Calculated properties

DFT-r2SCAN gives As₆Nd₂Pd₂₁ (Fm-3m) a V/N of 16.6 Å³/atom.
r²SCAN+rVV10 predicts that F₄₈S₇W (Im-3m) has a net magnetic moment μ of 0.00 Bohr magnetons per atom.